With r2SCAN + SOC, we obtain for mobile holes (h⁺) in SnTe2S6 [C2/m, #12] (remark: The undoped crystal's own electrons and holes change the coefficient by 10 μV/K or more up to 10¹⁸ per cm³ at 600 K and up to 10¹⁹ at 900 K, and the second set's often at heavier doping and lower temperature too. Those values hang on the gap, and on giving electrons and holes the same relaxation time. r2SCAN usually makes a gap too narrow. HSE06 gives these bands a gap of 1.13 eV) a thermopower S with 1e+18 carriers/cm³ at 900 K of 10 uV/K, a thermopower S with 1e+19 carriers/cm³ at 900 K of 518 uV/K, a thermopower S with 1e+20 carriers/cm³ at 900 K of 371 uV/K and a thermopower S with 1e+21 carriers/cm³ at 900 K of 174 uV/K. Calculations on Na2MoO2F4 [P21/c] with DFT (r2SCAN) (remark: without LO-TO splitting) yield an ω_max(Γ) of 1021 1/cm. Calculations on sternbergite (AgFe2S3) with DFT (r2SCAN) yield a vibrational free energy F_vib at T = 50 K of 37 meV/atom, a vibrational free energy F_vib at T = 100 K of 33 meV/atom, a vibrational free energy F_vib at T = 200 K of 14 meV/atom, a vibrational free energy F_vib at T = 298 K of -15 meV/atom, a vibrational free energy F_vib at T = 600 K of -144 meV/atom and a vibrational free energy F_vib at T = 1000 K of -375 meV/atom. With DFT (r2SCAN), we obtain for BaSr2Si3O9 [P-1] (at 300 K) a median mean free path of heat-carrying phonons of 10 nm, a v_median of heat-carrying phonons of 2.4 km/s and a thermal-conductivity-weighted median phonon lifetime of 4.2 ps. Calculations on ZnMnFe4O8 [F-43m] with r2SCAN+U and HSE06 yield a largest longitudinal component of the piezoelectric stress tensor in any direction of 0.15 C/m2, a maximum longitudinal piezoelectric coefficient d_33* of 0.9 pC/N, a largest shear component of the piezoelectric strain tensor of 1.5 pC/N, a hydrostatic d coefficient magnitude of 0.0 pC/N, a max. longitudinal piezo voltage constant g of 6.2 mV m/N and a largest electromechanical coupling k_t² of 0.1 %. Calculations on holes in Li2Ta4O11 [R-3c] with HSE06 + SOC yield a thermopower S with 1e+18 carriers/cm³ at 600 K of 724 uV/K, a thermopower S with 1e+19 carriers/cm³ at 600 K of 526 uV/K, a thermopower S with 1e+20 carriers/cm³ at 600 K of 333 uV/K and a thermopower S with 1e+21 carriers/cm³ at 600 K of 169 uV/K. Calculations on mobile holes (h⁺) in ordered ZnTe0.5Se0.5 [R3m, #160] with HSE06 + SOC yield a thermopower S with 1e+18 carriers/cm³ at 900 K of 554 uV/K, a thermopower S with 1e+19 carriers/cm³ at 900 K of 358 uV/K, a thermopower S with 1e+20 carriers/cm³ at 900 K of 183 uV/K and a thermopower S with 1e+21 carriers/cm³ at 900 K of 70 uV/K. Calculations on Zr3O [R-3c] with DFT (r2SCAN) yield a combined compliance S11 + S12 (0 K) of 3.98 1/TPa, a compliance coefficient S13 (0 K) of -1.56 1/TPa and a compliance coefficient S33 (0 K) of 5.57 1/TPa. With HSE06 + SOC, we obtain for n-type conduction in LuHCl [R-3m, #166] a thermopower S with 1e+18 carriers/cm³ at 900 K of -32 uV/K, a thermopower S with 1e+19 carriers/cm³ at 900 K of -32 uV/K, a thermopower S with 1e+20 carriers/cm³ at 900 K of -35 uV/K and a thermopower S with 1e+21 carriers/cm³ at 900 K of -46 uV/K. Calculations on La5Sb3Br [P63/mcm, #193] with PBEsol + SOC yield a phonon cutoff energy of 23 meV. Calculations on Y2TeS2 [Immm] with r2SCAN+rVV10 yield an E_f of -2.17 eV atom⁻¹. With DFT (r2SCAN), we obtain for BaAg5 [P6/mmm, #191] (remark: without LO-TO splitting) an ω_max(Γ) of 168 1/cm. Calculations on BaFe2O(BO3)2 [R32] with r2SCAN+U and HSE06 yield a 11 component of the elastic stiffness tensor in Voigt notation of 139 GPa, a 12 component of the elastic stiffness tensor in Voigt notation of 63.6 GPa, a 13 component of the elastic stiffness tensor in Voigt notation of 65.0 GPa, a 33 component of the elastic stiffness tensor in Voigt notation of 105 GPa, a 44 component of the elastic stiffness tensor in Voigt notation of 7.1 GPa and a 14 component of the elastic stiffness tensor in Voigt notation of 3.0 GPa. Calculations on Hf2RuPdSb2 [I-42d, #122] (at 300 K) with DFT (r2SCAN) yield a κ_ph ∥ a of 12 W/(m·K), a κ_L along b of 12 W/(m·K) and a lattice thermal conductivity along the c axis of 12 W/(m·K). With DFT (r2SCAN), we obtain for SrTm2O4 [Pnma, #62] a per-axis rms displacement of Sr atoms from equilibrium at 298 K of 0.076 Å, a per-axis rms displacement of Tm atoms from equilibrium at 298 K of 0.061 Å and a per-axis rms displacement of O atoms from equilibrium at 298 K of 0.076 Å. With DFT (r2SCAN), we obtain for Sc4O [Cmce, #64] a mean on-site force constant Φ_ii of Sc of 106 N/m and a mean on-site force constant Φ_ii of O of 108 N/m.